Simulation summary

wurtsalt ZnZrN₂ (P3m1, trigonal), Al_Zn; r2SCAN with HSE06 band edges; charge-state transition level (+/0) referenced to the VBM 3.19 eV; charge-state transition level (+/0) under the CBM 0.02 eV
monoclinic Cu₂HgSnSe₃S (Cm, monoclinic), N_S; r2SCAN with HSE06 band edges; charge-state transition level (0/-) referenced to the VBM 0.07 eV; charge-state transition level (0/-) under the CBM 0.34 eV
InGaZnO4 (P2/m), Li on Zn's site next to Li on Zn's site, an ordered alloy; DFT-HSE06 (remark: shallow levels aren't counted); lowest stable charge state q_min -2 e
monoclinic CaSb₂F₁₂ (C2, monoclinic); r2SCAN+rVV10; volume per atom 14.0 Å³ per atom
monoclinic zirconium oxide, nearest-neighbor La_Zr–La_Zr pair; DFT-HSE06 (remark: the host may rearrange around La_Zr–La_Zr(+2); the host may rearrange around La_Zr–La_Zr(0)); charge-state transition level (2+/0) referenced to the VBM 0.30 eV; charge-state transition level (2+/0) under the CBM 4.91 eV
orthorhombic Ca₂Ir₃Al₉ (Cmcm, orthorhombic), neutral V_Al, site 8f at 0 0.33 0.04, Al-rich; DFT-r2SCAN; unrelaxed formation energy E_f 2.79 eV; total magnetic moment change ΔM 0.0 Bohr magnetons
rhombohedral ordered ZnSe₀.₂₅S₀.₇₅ (R3m, rhombohedral), V_Se; r2SCAN with HSE06 band edges (remark: further charges may be stable); emission linewidth at 300 K for hole capture by the -2 charge state 0.37 eV
RbSbBrF3 (P-1), (001) surface, ending in F over Rb, from the bulk band edges; DFT-r2SCAN; E_vac − E_VBM 6.22 eV
monoclinic CuSi₂P₃ (Cc, monoclinic), Al_Si, site 4a at 0.01 0.25 0.5, in the growth that favours it most; r2SCAN with HSE06 band edges; formation energy at the VBM for charge state 0 0.75 eV; formation energy at the VBM for charge state -1 0.80 eV
tetragonal Mg₂Rh₅AlB₂ (P4/mbm, tetragonal), neutral V_Mg, Mg-rich; DFT-r2SCAN; formation enthalpy 3.06 eV
antifluorite Li2Se (Fm-3m), (331) surface, ending in Li over Se; DFT-r2SCAN; Δz of surface Li (positive away from the slab center) -0.11 Å
wurtzite GaN (P63mc), Cd on Ga's site next to interstitial Ga; DFT-r2SCAN; E_bind (energy cost of separating the pair) for (Cd_Ga-Gaᵢ)²⁺ from Cd_Ga⁻ + Gaᵢ³⁺ 2.39 eV; E_bind (energy cost of separating the pair) for (Cd_Ga-Gaᵢ)⁰ from Cd_Ga⁻ + Gaᵢ⁺ 0.92 eV
triclinic Sr₂Cr₃O₈ (0 1 1) surface (P1̄, triclinic), top layer O, then O and SrCr, from the bulk band edges; r2SCAN+U; E_vac − E_VBM 4.64 eV
monoclinic RbCd₃Br₇ (C2/m, monoclinic); r2SCAN+rVV10; distance to the convex hull 69 meV atom⁻¹; cohesive energy Ec 2.55 eV atom⁻¹; crystallographic density Dx 4.94 g/cm3
rhombohedral ordered Ba₀.₅Sr₀.₅O (R3̄m, rhombohedral), V_O, in the growth that favours it most; r2SCAN with HSE06 band edges (remark: further charges may be stable); formation energy ΔEf with the Fermi level at the center of the bandgap -1.33 eV
alpha-mercury(II) iodide (1 1 4) surface, top layer I, then Hg, from the bulk band edges; r2SCAN+rVV10; E_vac − E_VBM 6.50 eV
diamond-cubic Ge (Fd-3m), K on Ge's site; r2SCAN with HSE06 band edges (remark: further charges may be stable); charge-state transition level (0/-) referenced to the VBM 0.01 eV; charge-state transition level (0/-) under the CBM 0.75 eV; charge-state transition level (-/2-) referenced to the VBM 0.68 eV; charge-state transition level (-/2-) under the CBM 0.08 eV
rhombohedral MgZrN₂ (R3̄m, rhombohedral), Nᵢ, in the growth that favours it most; r2SCAN with HSE06 band edges (remark: further charges may be stable); formation energy ΔEf with the Fermi level at the center of the bandgap 4.38 eV
tetragonal NbSiAs (0 0 1) surface (P4/nmm, tetragonal), top layer As, then Nb; DFT-r2SCAN; Δz of surface As (positive away from the slab center) 0.00 Å
orthorhombic BaSi₂O₂N₂ (0 1 0) surface (Pbcn, orthorhombic), top layer N, then Si, from the bulk band edges; DFT-r2SCAN; electron affinity χ 1.41 eV
cubic dizirconium carbide (1 1 1) surface, top layer half a layer of C, then 4 Zr; DFT-r2SCAN; direction-averaged surface stress (tensile positive) 1.3 N/m
tetragonal SrCuSF (1 0 1) surface (P4/nmm, tetragonal), top layer Sr, then CuF, from the bulk band edges; DFT-HSE06; electron affinity χ 0.14 eV
Cu2CoSnSe4 (I-42m), (110) surface, ending in Se over 2 Cu, from the bulk band edges; DFT-r2SCAN; E_vac − E_VBM 5.47 eV
C4H4CaO6 (C2/c), H vacancy, site 8f at 0.23 0.22 0.89; r2SCAN+rVV10 with HSE06 band edges; E_ZPL (hole capture, initial charge -1) 3.70 eV; dFC (hole capture, initial charge state -1) 1.03 eV; mean phonon energy ħω for hole capture at q = -1 147 meV; lower-bound estimate of the Huang–Rhys parameter S for hole trapping in charge state -1 7.0; classical barrier ΔEb for non-radiative hole capture in the -1 charge state 1.73 eV; photoluminescence peak energy for radiative recombination of a valence-band hole with the defect in charge state -1 2.67 eV